Computed values

ordered InP₀.₈Sb₀.₂ [I4̄m2], -1.5% [001] uniaxial strain
functional: PBE0
theoretical band gap: 1.37 eV

UPdSb2 [P4/nmm]
functional: DFT-LDA
net magnetic moment: 0.00 μB/atom

Pt₂NiZn intermetallic [I4/mmm], non-spin-polarized
functional: AM05
density of states within about 0.4 eV of the Fermi level: 1.217 states/eV per atom

TaCo2Al5 [I4/mmm], at 1.5 GPa
functional: HISS+SOC
theoretical band gap: 0.00 eV

Mg₂ScSbO₆ [R3]
functional: SevenNet-0 (machine-learned potential)
remark: without LO-TO splitting
highest zone-center phonon frequency: 681 cm-1

Sn2Ge2Si3 [R3m], -1.6% biaxial strain in the (0001) plane
functional: r2SCAN meta-GGA
lattice constant a: 4.057 Å
lattice constant c: 71.27 Å
density: 4.580 g/cm³
mean distance to the nearest neighbour: 2.446 Å
shortest distance from Ge to its first shell of neighbours: 2.376 Å
longest distance from Ge to its first shell of neighbours: 2.626 Å

YCoIr₄ intermetallic [Cmmm], external pressure of 2.5 GPa
functional: DFT (PBEsol)
density of states within about 0.2 eV of the Fermi level: 1.313 states/eV per atom

Pt₃Fe₂Ni₂ intermetallic [Imm2], external pressure of 15 GPa
functional: HISS
theoretical band gap: 0.00 eV

KPbTa2O6 [Fm-3m], +2% uniaxial strain along [110]
functional: SevenNet-0 (machine-learned potential)
volume: 13.5 Å³/atom

HMnOBr [Cmc2₁]
functional: HSE06 hybrid DFT
largest spin moment on one atom: 4.587 μB

CdGeTe [P3m1]
functional: MS-PBEl
remark: doubtful: it includes the strain energy of another functional's geometry
formation energy: 0.05 eV/atom

BaPdAs [P-6m2]
functional: r2SCAN meta-GGA
formation energy: -1.08 eV/atom

HfNb3O8 [R-3m], +2% biaxial strain in the (0001) plane
functional: r2SCAN meta-GGA
volume: 10.5 Å³/atom

cotunnite hafnia [Pnma], -1% [010] uniaxial strain
functional: r2SCAN meta-GGA
lattice constant a: 5.532 Å
lattice constant b: 3.267 Å
lattice constant c: 6.454 Å
density: 11.99 g/cm³
mean distance to the nearest neighbour: 2.128 Å
shortest distance from Hf to its first shell of neighbours: 2.110 Å
experiment: unstrained HfO2 (tetragonal, P42/nmc): density 10010 kg/m³

VNi₅ intermetallic [F4̄3m]
functional: SevenNet-l3i5 (machine-learned potential)
remark: without LO-TO splitting
highest zone-center phonon frequency: 422 cm-1

NbMnAs [P-62m]
functional: DFT (PBEsol)
remark: not the ground state; doubtful: the cell's symmetry or starting geometry may have kept it from a lower structure
net magnetic moment: 0.47 μB/atom

Na₃Mg₄Y intermetallic [P4/mmm]
functional: r2SCAN meta-GGA
formation energy: 0.09 eV/atom

FeTa2Ga2 [P4/mbm]
functional: r2SCAN meta-GGA
volume: 15.5 Å³/atom

Sc3As2Te [P63/mmc]
functional: DFT (PBEsol)
theoretical band gap: 0.00 eV

LaRu₂GeSi [I4mm], +0.75% isotropic strain within the (001) plane
functional: r2SCAN meta-GGA
lattice constant a: 4.298 Å
lattice constant c: 10.00 Å
density: 7.943 g/cm³
mean distance to the nearest neighbour: 2.570 Å
shortest distance from Ru to its first shell of neighbours: 2.378 Å
longest distance from Ru to its first shell of neighbours: 2.457 Å

scandium platinum antimonide (ScPt₅Sb) [P4/mmm], +1.2% [100] uniaxial strain
functional: r2SCAN meta-GGA
lattice constant c: 7.450 Å
density: 15.61 g/cm³
mean distance to the nearest neighbour: 2.717 Å
shortest distance from Sc to its first shell of neighbours: 2.799 Å
longest distance from Sc to its first shell of neighbours: 2.855 Å
mean transverse strain: -0.420 %

HgZn7S6Se2 [P3m1]
functional: r2SCAN meta-GGA
volume: 21.1 Å³/atom

Ti₂Bi intermetallic [I4/mmm], external pressure of 8 GPa
functional: r2SCAN meta-GGA
density of states within about 0.2 eV of the Fermi level: 1.034 states/eV per atom

copper aluminum ditelluride [Pmn2₁]
functional: SG4
elastic Debye temperature: 226.7 K
experiment: CuAlTe2 (chalcopyrite, I-42d): Debye temperature 303 K